{"compound": "Cu1 Ga2 Li1 S4", "space_group": "I-42m, No. 121", "system": "neutral Cu on the Ga site, supercell size: 32 atoms", "method": "DFT (PBEsol)", "mean outward shift of the defect site's first shell of neighbours [Å]": -0.054, "largest shift of a host atom [Å]": 0.063}
{"compound": "Mo1 Nb1 S4", "space_group": "R3m, No. 160", "system": "neutral S vacancy (site 3 of 4), supercell size: 24 atoms", "method": "PBE+D3(BJ)", "mean outward shift of the defect site's first shell of neighbours [Å]": -0.012, "largest shift of a host atom [Å]": 0.054}